{"formula": "trigonal Mg2ZnN2", "sg": "P3m1", "xc": "r²SCAN", "crystallographic density D_x [g/cm^3]": 4.16, "energy above the convex hull of competing phases [meV atom⁻¹]": 87, "cohesive energy (E_coh) [eV per atom]": 3.48}
{"formula": "Cs6MgTl6Ge6", "sg": "R-3", "case": "(0001) surface", "xc": "r²SCAN", "surface energy γ [J/m2]": 0.19}
{"formula": "orthorhombic AgC4N3", "sg": "Ima2", "xc": "r2SCAN+rVV10", "formation energy from the elements [eV per atom]": 0.51}
{"formula": "rhombohedral Cr2O3", "sg": "R-3c", "case": "wavelength: 193", "xc": "HSE06 with independent particles, at long wavelengths", "HSE06 independent-particle refractive index in the long-wavelength limit": 2.19, "zero-frequency IPA birefringence from the HSE06 band structure": 0.019, "observed": "refractive index 2.55 (hexagonal)"}
{"formula": "3C-SiC", "case": "temperature: 300", "xc": "r2SCAN+rVV10", "largest eigenvalue of κ_lat (r2SCAN, phonon BTE, T = 300 K) [W/m·K]": 501.21, "Tr(κ_L)/3 of the isotopically pure material at 300 K (BTE, r2SCAN functional) [W/m·K]": 585.29, "τ_4ph⁻¹/τ_tot⁻¹ for heat-carrying modes (r2SCAN-BTE, T = 300 K) [%]": 1.4, "MFP below which phonons contribute 50% of κ_lat at 300 K (r²SCAN, BTE) [nm]": 517.3, "lattice thermal conductivity along the a axis at 300 K from the Boltzmann transport equation with r2SCAN [W/m·K]": 501.21, "lattice contribution to the thermal conductivity along b at 300 K (Boltzmann transport, r2SCAN meta-GGA) [W/m·K]": 501.21, "observed": "thermal conductivity 490 W/(m K) (β (3C), single crystal, 300 K)"}
{"formula": "monoclinic Gd2CuMnO6", "sg": "P2_1/m", "xc": "r2SCAN+U, with HSE06's ε∞", "frequency of the highest optical mode at the Γ point (LO–TO splitting included) [cm^-1]": 690, "highest principal index of refraction": 2.41}
{"formula": "tetragonal BeAl2SiN4", "sg": "I-4", "case": "(1 0 0) surface", "xc": "r2SCAN+rVV10", "surface energy γ [J/m2]": 4.76}
{"formula": "cubic GdW2O6N", "sg": "Pa-3", "xc": "r²SCAN", "crystallographic density D_x [g/cm^3]": 4.76, "energy above the convex hull of competing phases [meV atom⁻¹]": 53, "cohesive energy (E_coh) [eV per atom]": 6.61}
{"formula": "Sc2Au3Sb3", "sg": "Imm2", "xc": "HSEsol", "formation energy from the elements [eV per atom]": -0.69}
{"formula": "monoclinic Ga3N2O2F11", "sg": "C2/m", "case": "(0 0 1) surface", "xc": "r2SCAN+rVV10", "surface energy γ [J/m2]": 0.57}
{"formula": "monoclinic ReOsGaAl2Si", "sg": "C2", "xc": "HSEsol", "remark": "without LO-TO splitting", "highest Γ-point phonon frequency [cm^-1]": 466}
{"formula": "tetragonal AgMg2GaS4", "sg": "I-42m", "xc": "HSE06", "calculated minimum direct band gap [eV]": 3.33, "calculated band gap including spin-orbit coupling [eV]": 3.25}
{"formula": "wurtzite BeS", "sg": "P6_3mc", "xc": "r²SCAN", "mean atomic volume [Å³ per atom]": 14.5}
{"formula": "monoclinic Ca2LaBiGe2O9", "sg": "P2_1/c", "xc": "r²SCAN", "crystallographic density D_x [g/cm^3]": 5.24, "energy above the convex hull of competing phases [meV atom⁻¹]": 28, "cohesive energy (E_coh) [eV per atom]": 5.42}
{"formula": "cubic NF3", "sg": "I-43d", "case": "(1 1 1) surface", "xc": "r2SCAN+rVV10", "surface energy γ [J/m2]": 0.07}
{"formula": "ZnIn3As3Te", "sg": "R3m", "xc": "r2SCAN+rVV10", "energy above the convex hull of competing phases [meV atom⁻¹]": 30}